Computed values

compound & case & theory & result \\
\hline
first transition state for cleavage of the Sn–O bond in the SnO2 cluster model Sn(OH)2F-OSn(OH)3 by HF2⁻ in aqueous solution & 3 further explicit waters, etchant at 1 mol/L, a path on which the metal first binds the new group; at this point: Sn-F forms and H transfer & ωB97M-V/SMD//B3LYP-D4 & Wiberg bond index of the Sn–O bond to the leaving group 0.41; IAO charge on the central Sn atom 2.01 e; partial charge on the leaving oxygen from intrinsic atomic orbital analysis -0.86 e; Wiberg index of the developing Sn···F bond 0.04 \\
first intermediate in the aqueous cleavage of the Sn-O bond of SnF3-OSi(OH)3 (a cluster model of a silicate of Sn) by H2O2 (keeping its O-O bond) & 3 further explicit waters, etchant at 1 mol/L, a path on which the metal first binds the new group; at this point: with the bond whole and a new group other than water on the metal & ωB97M-V/SMD//B3LYP-D4 & Wiberg bond index of the Sn–O bond to the leaving group 0.55; IAO charge on the central Sn atom 2.10 e; partial charge on the leaving oxygen from intrinsic atomic orbital analysis -1.04 e \\
SnO2 cluster model Sn(OH)2F-OSn(OH)3 in the intermediate state of its Sn–O bond-breaking reaction with HF in water & 3 further explicit waters, etchant at 1 mol/L, a path on which the metal first binds the new group; at this point: with the bond whole and a new group other than water on the metal & ωB97M-V/SMD//B3LYP-D4 & Wiberg bond index of the Sn–O bond to the leaving group 0.39 \\